Simulation summary

Within GFN1-xTB (tight binding), In3Al2P4Sb (R3m) (+4.5% biaxial strain in the (0001) plane) is found to have a volume of 26 Å³/atom.